{"compound": "Be3Hg2ZnS6", "space_group": "P3m1", "system": "-1.2% biaxial strain in the (0001) plane", "method": "HSE06", "calculated direct band gap [eV]": 0.953}
{"compound": "BaMnFeP2", "space_group": "I-4m2", "method": "PBEsol", "volume per atom [Å^3/atom]": 17.5}
{"compound": "ZrSSe", "space_group": "P2_1/m", "system": "-1.5% biaxial strain in the (100) plane", "method": "PET-OMAD-S+D3(BJ) (machine-learned potential)", "strain energy [meV/atom]": 4.333, "average in-plane normal stress (+ tensile, − compressive) [GPa]": -2.132}
{"compound": "KBeSb", "space_group": "P6_3/mmc", "method": "WC", "remark": "without LO-TO splitting", "highest optical phonon frequency at Γ [cm-1]": 502}